With r2SCAN+rVV10, we obtain for Si₀.₅Te₀.₅O₂ glass (remark: a learned potential made the glass; this method failed its lab check; its conductivities tend to be low) an Allen-Feldman thermal conductivity at 100 K of 0.336 W/m·K, an Allen-Feldman thermal conductivity at 150 K of 0.438 W/m·K, an Allen-Feldman thermal conductivity at 200 K of 0.506 W/m·K, an Allen-Feldman thermal conductivity at 250 K of 0.554 W/m·K, an Allen-Feldman thermal conductivity at 400 K of 0.639 W/m·K and an Allen-Feldman thermal conductivity at 500 K of 0.669 W/m·K.
With r2SCAN+rVV10, we obtain for Hf₀.₅₈Y₀.₂Nb₀.₁₆Zr₀.₀₆O₁.₉₈ glass (remark: a learned potential made the glass; this method failed its lab check; its conductivities tend to be low) an Allen-Feldman thermal conductivity at 100 K of 0.421 W/m·K, an Allen-Feldman thermal conductivity at 150 K of 0.587 W/m·K, an Allen-Feldman thermal conductivity at 200 K of 0.711 W/m·K, an Allen-Feldman thermal conductivity at 250 K of 0.801 W/m·K, an Allen-Feldman thermal conductivity at 400 K of 0.945 W/m·K and an Allen-Feldman thermal conductivity at 500 K of 0.990 W/m·K.
Calculations on amorphous Hf40Zr35Al25 oxide with r2SCAN+rVV10 (remark: a learned potential made the glass; this method failed its lab check; its conductivities tend to be low) yield an Allen-Feldman thermal conductivity at 600 K of 1.08 W/m·K.
With r2SCAN+rVV10, we obtain for amorphous In75Sn15Ga10 oxide (remark: a learned potential made the glass; this method failed its lab check; its conductivities tend to be low) an Allen-Feldman thermal conductivity at 600 K of 0.915 W/m·K.
Calculations on Ag₉As₅In₁₄Se₇₂ glass with r2SCAN+rVV10 (remark: a learned potential made the glass; this method failed its lab check; its conductivities tend to be low) yield an Allen-Feldman thermal conductivity at 600 K of 0.168 W/m·K.
With r2SCAN+rVV10, we obtain for Nb₀.₆₃Si₀.₂₄La₀.₁₃O₂.₂₅ glass (remark: a learned potential made the glass; this method failed its lab check; its conductivities tend to be low) an Allen-Feldman thermal conductivity at 100 K of 0.343 W/m·K, an Allen-Feldman thermal conductivity at 150 K of 0.462 W/m·K, an Allen-Feldman thermal conductivity at 200 K of 0.548 W/m·K, an Allen-Feldman thermal conductivity at 250 K of 0.611 W/m·K, an Allen-Feldman thermal conductivity at 400 K of 0.722 W/m·K and an Allen-Feldman thermal conductivity at 500 K of 0.760 W/m·K.
With r2SCAN+rVV10, we obtain for amorphous Sb29Ge21In10Se40 (remark: a learned potential made the glass; this method failed its lab check; its conductivities tend to be low) an Allen-Feldman thermal conductivity at 600 K of 0.178 W/m·K.
With r2SCAN+rVV10, we obtain for HfAlOxNy glass (Hf:Al = 85:15, O:N = 78:22) (remark: a learned potential made the glass; this method failed its lab check; its conductivities tend to be low) an Allen-Feldman thermal conductivity at 100 K of 0.391 W/m·K, an Allen-Feldman thermal conductivity at 150 K of 0.541 W/m·K, an Allen-Feldman thermal conductivity at 200 K of 0.660 W/m·K, an Allen-Feldman thermal conductivity at 250 K of 0.749 W/m·K, an Allen-Feldman thermal conductivity at 400 K of 0.898 W/m·K and an Allen-Feldman thermal conductivity at 500 K of 0.946 W/m·K.
With r2SCAN+rVV10, we obtain for Si₀.₆₃N₀.₂₇C₀.₁ glass (mass density 2.537 g cm⁻³) (remark: a learned potential made the glass; this method failed its lab check; its conductivities tend to be low) an Allen-Feldman thermal conductivity at 600 K of 0.981 W/m·K.
Calculations on In₀.₃₈Ga₀.₃₅Sn₀.₂₇O₁.₆₃₅ glass with r2SCAN+rVV10 (remark: a learned potential made the glass; this method failed its lab check; its conductivities tend to be low) yield an Allen-Feldman thermal conductivity at 100 K of 0.448 W/m·K, an Allen-Feldman thermal conductivity at 150 K of 0.593 W/m·K, an Allen-Feldman thermal conductivity at 200 K of 0.692 W/m·K, an Allen-Feldman thermal conductivity at 250 K of 0.761 W/m·K, an Allen-Feldman thermal conductivity at 400 K of 0.869 W/m·K and an Allen-Feldman thermal conductivity at 500 K of 0.901 W/m·K.
Calculations on In₁₂S₁₁Se₆Te₇₁ glass with r2SCAN+rVV10 (remark: a learned potential made the glass; the alloy has partly unmixed; this method failed its lab check; its conductivities tend to be low) yield an Allen-Feldman thermal conductivity at 100 K of 0.136 W/m·K, an Allen-Feldman thermal conductivity at 150 K of 0.141 W/m·K, an Allen-Feldman thermal conductivity at 200 K of 0.143 W/m·K, an Allen-Feldman thermal conductivity at 250 K of 0.144 W/m·K, an Allen-Feldman thermal conductivity at 400 K of 0.146 W/m·K and an Allen-Feldman thermal conductivity at 500 K of 0.146 W/m·K.
Calculations on Hf₀.₆₆Ta₀.₂₁Si₀.₁₃O₂.₁₀₅ glass with r2SCAN+rVV10 (remark: a learned potential made the glass; this method failed its lab check; its conductivities tend to be low) yield an Allen-Feldman thermal conductivity at 600 K of 0.845 W/m·K.
Calculations on amorphous Ge46Si17Se37 with r2SCAN+rVV10 (remark: a learned potential made the glass; this method failed its lab check; its conductivities tend to be low) yield an Allen-Feldman thermal conductivity at 100 K of 0.199 W/m·K, an Allen-Feldman thermal conductivity at 150 K of 0.218 W/m·K, an Allen-Feldman thermal conductivity at 200 K of 0.226 W/m·K, an Allen-Feldman thermal conductivity at 250 K of 0.230 W/m·K, an Allen-Feldman thermal conductivity at 400 K of 0.235 W/m·K and an Allen-Feldman thermal conductivity at 500 K of 0.236 W/m·K.
With r2SCAN+rVV10, we obtain for amorphous Ge28Se49S23 (remark: a learned potential made the glass; this method failed its lab check; its conductivities tend to be low) an Allen-Feldman thermal conductivity at 600 K of 0.147 W/m·K.
With r2SCAN+rVV10, we obtain for amorphous Zr62Hf38 oxynitride with 38% N (remark: a learned potential made the glass; this method failed its lab check; its conductivities tend to be low) an Allen-Feldman thermal conductivity at 600 K of 1.06 W/m·K.
With r2SCAN+rVV10, we obtain for Ga₀.₅Zn₀.₂₇In₀.₂₃O₁.₃₆₅ glass (remark: a learned potential made the glass; this method failed its lab check; its conductivities tend to be low) an Allen-Feldman thermal conductivity at 100 K of 0.461 W/m·K, an Allen-Feldman thermal conductivity at 150 K of 0.601 W/m·K, an Allen-Feldman thermal conductivity at 200 K of 0.695 W/m·K, an Allen-Feldman thermal conductivity at 250 K of 0.759 W/m·K, an Allen-Feldman thermal conductivity at 400 K of 0.858 W/m·K and an Allen-Feldman thermal conductivity at 500 K of 0.888 W/m·K.
With r2SCAN+rVV10, we obtain for Si₀.₉₂Al₀.₀₈O₁.₉₆ glass (remark: a learned potential made the glass; the cells have voids; this method failed its lab check; its conductivities tend to be low) an Allen-Feldman thermal conductivity at 100 K of 0.470 W/m·K, an Allen-Feldman thermal conductivity at 150 K of 0.656 W/m·K, an Allen-Feldman thermal conductivity at 200 K of 0.786 W/m·K, an Allen-Feldman thermal conductivity at 250 K of 0.880 W/m·K, an Allen-Feldman thermal conductivity at 400 K of 1.05 W/m·K and an Allen-Feldman thermal conductivity at 500 K of 1.11 W/m·K.
Calculations on amorphous Ge50Sn12Te38 with r2SCAN+rVV10 (remark: a learned potential made the glass; this method failed its lab check; its conductivities tend to be low) yield an Allen-Feldman thermal conductivity at 100 K of 0.167 W/m·K, an Allen-Feldman thermal conductivity at 150 K of 0.176 W/m·K, an Allen-Feldman thermal conductivity at 200 K of 0.180 W/m·K, an Allen-Feldman thermal conductivity at 250 K of 0.182 W/m·K, an Allen-Feldman thermal conductivity at 400 K of 0.184 W/m·K and an Allen-Feldman thermal conductivity at 500 K of 0.185 W/m·K.
With r2SCAN+rVV10, we obtain for Si₀.₆₄La₀.₂₂Mg₀.₀₈K₀.₀₆O₁.₇₂ glass (remark: a learned potential made the glass; this method failed its lab check; its conductivities tend to be low) an Allen-Feldman thermal conductivity at 600 K of 0.801 W/m·K.
Calculations on In₀.₉₂Hf₀.₀₈O₁.₅₄ glass with r2SCAN+rVV10 (remark: a learned potential made the glass; this method failed its lab check; its conductivities tend to be low) yield an Allen-Feldman thermal conductivity at 100 K of 0.457 W/m·K, an Allen-Feldman thermal conductivity at 150 K of 0.601 W/m·K, an Allen-Feldman thermal conductivity at 200 K of 0.700 W/m·K, an Allen-Feldman thermal conductivity at 250 K of 0.767 W/m·K, an Allen-Feldman thermal conductivity at 400 K of 0.869 W/m·K and an Allen-Feldman thermal conductivity at 500 K of 0.898 W/m·K.
Calculations on amorphous Hf95Al5 oxynitride with 14% N with r2SCAN+rVV10 (remark: a learned potential made the glass; this method failed its lab check; its conductivities tend to be low) yield an Allen-Feldman thermal conductivity at 100 K of 0.417 W/m·K, an Allen-Feldman thermal conductivity at 150 K of 0.577 W/m·K, an Allen-Feldman thermal conductivity at 200 K of 0.701 W/m·K, an Allen-Feldman thermal conductivity at 250 K of 0.793 W/m·K, an Allen-Feldman thermal conductivity at 400 K of 0.943 W/m·K and an Allen-Feldman thermal conductivity at 500 K of 0.990 W/m·K.
Calculations on Sn₀.₅₉In₀.₂₇Ga₀.₁₄O₁.₇₉₅ glass with r2SCAN+rVV10 (remark: a learned potential made the glass; this method failed its lab check; its conductivities tend to be low) yield an Allen-Feldman thermal conductivity at 600 K of 0.925 W/m·K.
Calculations on Ga₁₃Ge₂₅Sb₃₂Se₃₀ glass with r2SCAN+rVV10 (remark: a learned potential made the glass; this method failed its lab check; its conductivities tend to be low) yield an Allen-Feldman thermal conductivity at 600 K of 0.187 W/m·K.
Calculations on Si₀.₇₂Ca₀.₁₆P₀.₀₆Ti₀.₀₆O₁.₈₇ glass with r2SCAN+rVV10 (remark: a learned potential made the glass; this method failed its lab check; its conductivities tend to be low) yield an Allen-Feldman thermal conductivity at 100 K of 0.423 W/m·K, an Allen-Feldman thermal conductivity at 150 K of 0.581 W/m·K, an Allen-Feldman thermal conductivity at 200 K of 0.689 W/m·K, an Allen-Feldman thermal conductivity at 250 K of 0.767 W/m·K, an Allen-Feldman thermal conductivity at 400 K of 0.905 W/m·K and an Allen-Feldman thermal conductivity at 500 K of 0.955 W/m·K.
Calculations on Sn₀.₃₆In₀.₂₈Zn₀.₁₈Zr₀.₁₈O₁.₆₈ glass with r2SCAN+rVV10 (remark: a learned potential made the glass; this method failed its lab check; its conductivities tend to be low) yield an Allen-Feldman thermal conductivity at 600 K of 0.974 W/m·K.
Calculations on amorphous Al66Nb27Hf7 oxide with r2SCAN+rVV10 (remark: a learned potential made the glass; this method failed its lab check; its conductivities tend to be low) yield an Allen-Feldman thermal conductivity at 100 K of 0.459 W/m·K, an Allen-Feldman thermal conductivity at 150 K of 0.703 W/m·K, an Allen-Feldman thermal conductivity at 200 K of 0.891 W/m·K, an Allen-Feldman thermal conductivity at 250 K of 1.03 W/m·K, an Allen-Feldman thermal conductivity at 400 K of 1.27 W/m·K and an Allen-Feldman thermal conductivity at 500 K of 1.35 W/m·K.
Calculations on Sn₀.₇₁Ga₀.₁₆Zn₀.₁₃O₁.₇₉ glass with r2SCAN+rVV10 (remark: a learned potential made the glass; this method failed its lab check; its conductivities tend to be low) yield an Allen-Feldman thermal conductivity at 100 K of 0.435 W/m·K, an Allen-Feldman thermal conductivity at 150 K of 0.581 W/m·K, an Allen-Feldman thermal conductivity at 200 K of 0.682 W/m·K, an Allen-Feldman thermal conductivity at 250 K of 0.753 W/m·K, an Allen-Feldman thermal conductivity at 400 K of 0.865 W/m·K and an Allen-Feldman thermal conductivity at 500 K of 0.899 W/m·K.
With r2SCAN+rVV10, we obtain for Sn₀.₅₇In₀.₄₃O₁.₇₈₅ glass (remark: a learned potential made the glass; this method failed its lab check; its conductivities tend to be low) an Allen-Feldman thermal conductivity at 100 K of 0.440 W/m·K, an Allen-Feldman thermal conductivity at 150 K of 0.579 W/m·K, an Allen-Feldman thermal conductivity at 200 K of 0.677 W/m·K, an Allen-Feldman thermal conductivity at 250 K of 0.745 W/m·K, an Allen-Feldman thermal conductivity at 400 K of 0.851 W/m·K and an Allen-Feldman thermal conductivity at 500 K of 0.883 W/m·K.
Calculations on Ge₃₆Sb₁₈Se₃₁Si₁₅ glass with r2SCAN+rVV10 (remark: a learned potential made the glass; this method failed its lab check; its conductivities tend to be low) yield an Allen-Feldman thermal conductivity at 600 K of 0.189 W/m·K.
With r2SCAN+rVV10, we obtain for Hf₀.₅₉Si₀.₃Al₀.₁₁O₁.₉₄₅ glass (remark: a learned potential made the glass; this method failed its lab check; its conductivities tend to be low) an Allen-Feldman thermal conductivity at 600 K of 0.795 W/m·K.
Calculations on amorphous Hf54Zr20Y15Si11 oxynitride with 35% N with r2SCAN+rVV10 (remark: a learned potential made the glass; this method failed its lab check; its conductivities tend to be low) yield an Allen-Feldman thermal conductivity at 100 K of 0.398 W/m·K, an Allen-Feldman thermal conductivity at 150 K of 0.547 W/m·K, an Allen-Feldman thermal conductivity at 200 K of 0.659 W/m·K, an Allen-Feldman thermal conductivity at 250 K of 0.741 W/m·K, an Allen-Feldman thermal conductivity at 400 K of 0.875 W/m·K and an Allen-Feldman thermal conductivity at 500 K of 0.916 W/m·K.
With r2SCAN+rVV10, we obtain for amorphous P11Se62S27 (remark: a learned potential made the glass; this method failed its lab check; its conductivities tend to be low) an Allen-Feldman thermal conductivity at 600 K of 0.127 W/m·K.